PBEsol run on orthorhombic WMnGa2O8 [Cmmm, no. 65] finished: magnetic moment per atom = 0.25 μ_B/atom
PBEsol+DMFT run on tetragonal Al4Ni2PtCo [P4mm, no. 99] finished: maximum long-time d-shell magnetic moment in the paramagnetic phase = 0.286 Bohr magnetons, instantaneous d-shell moment (maximum over sites) = 1.318 Bohr magnetons, quasiparticle mass enhancement factor m*/m_b = 1.336
HSE06 run on monoclinic Ga6P3As2Sb [Cm, no. 8], V_As⁰ defect (site 1 of 2), 36-atom cell, from the pure elements (remark: doubtful: it includes the strain energy of another functional's geometry) finished: E_f = 3.25 eV
r2SCAN run on LaPtPdIn [P-6m2], Ag substituting for Pt, 1 in 8 finished: lattice parameter a = 4.659 Å, c-axis lattice parameter = 9.454 Å, mean distance between the dopant and its 11 nearest neighbours = 3.068 Å, change in cell volume per atom = 0.576 %
HSE06 run on tetragonal ordered Hg0.8Zn0.2S [I-4m2, no. 119], (100) face, 6.1 Å film finished: calculated VBM–CBM gap = 1.88 eV
SG4 run on trigonal In3NiPt2La3 [P31m, no. 157], Ni_Pt⁰ defect, 27-atom cell finished: near-Fermi-level density of states (DOS, window half-width ≈ 0.4 eV) = 0.696 states/eV per atom
PBEsol+SOC run on cubic BiNiHo [F-43m, no. 216] finished: near-Fermi-level density of states (DOS, window half-width ≈ 0.2 eV) = 1.316 states/eV per atom, maximum local spin moment = 3.525 Bohr magnetons, maximum magnitude of the site-projected orbital moment = 3.794 Bohr magnetons
r2SCAN run on tetragonal Al4Fe5Si [P4/mmm, no. 123], (110) face, 6.0 Å film finished: near-Fermi-level density of states (DOS, window half-width ≈ 0.2 eV) = 0.512 states/eV per atom, spin polarisation of the electronic states near the Fermi level = -38.15 %, maximum local spin moment = 2.623 Bohr magnetons